First-principles data

Q: What does DFT-r2SCAN give for Mn4FeRu3Ni4Al4 [P-43m] (on the lattice of Mn4FeRu3Ni4Ga4)?
A: The DOS within ~0.4 eV of EF is 0.526 states/eV per atom, the DOS spin polarization near EF is 69.67 % and the largest on-site spin moment is 3.398 μB.

Q: What does DFT-PBEsol give for TiCo4Cu [F-43m]?
A: The DOS within ~0.2 eV of EF is 1.358 states/eV per atom, the DOS spin polarization near EF is -61.53 % and the largest on-site spin moment is 1.086 μB.

Task: estimate the DFT-HSE06 result for NiCu3Ti12 [I4/mmm] (ε_[110] = +2%, uniaxial).
Answer: theoretical band-gap energy 0.00 eV

Q: What does SCAN+rVV10 give for NbS [P-6m2]?
A: The DOS within ~0.2 eV of EF is 0.590 states/eV per atom and the average Fermi velocity is 5.959 10⁵ m/s.

Task: estimate the DFT-HSE06 result for Ni2Pt3CoSi3 [Imm2].
Answer: V/N 13.3 Å^3/atom

Task: estimate the DFT-PBEsol result for Pt3CoLa2Ge4 [P-4m2] (ferromagnetic (100) sheets with alternating magnetization).
Answer: mass per unit volume 10.84 g cm⁻³ and average nearest-neighbor distance 2.646 Å

As measured, K3BAs2 (C2/c) has a density of 2.464 g/cm³ (monoclinic, calculated from X-ray cell).
Task: estimate the DFT-HSE06 result for K3BAs2 [C2/c].
Answer: a-axis lattice constant 9.721 Å, lattice parameter b 9.128 Å, lattice parameter c 9.137 Å, mass per unit volume 2.437 g cm⁻³, average nearest-neighbor distance 2.524 Å and ∠(a, c) of the conventional cell 110.9 deg

Task: estimate the HLE16 result for Zn3Pb3Se5Te [P3m1].
Answer: directional harmonic mean hole mass ⟨1/mh*⟩⁻¹ 0.456 m0

Task: estimate the DFT-r2SCAN result for CdAlAsTe [R3m].
Answer: directional harmonic mean hole mass ⟨1/mh*⟩⁻¹ 0.231 m0, G_VRH 25.72 GPa, Young's modulus E in the Hill approximation 66.69 GPa, C11 90.23 GPa and C12 33.53 GPa

Q: What does DFT-PBEsol give for SnAlFe14 [Cmmm] (+2% isotropic strain within the (010) plane)?
A: The DOS within ~0.4 eV of EF is 0.929 states/eV per atom, the DOS spin polarization near EF is -6.08 %, the largest on-site spin moment is 2.400 μB, the E_strain is 9.161 meV atom⁻¹ and the average in-plane stress (tensile positive) is 6.274 GPa.

Task: estimate the HISS result for C10H6Ga2F4N4 [C2/m] (ε_[001] = +3%, uniaxial).
Answer: theoretical band-gap energy 5.39 eV

Task: estimate the EAM (force field) result for AlCu3Ta [Cmcm] (remark: doubtful: it relaxed to a cell whose proportions differ from the given one's by over 8%).
Answer: minimum optical phonon frequency ω_min at the Γ point (imaginary modes negative) -55.97 cm^-1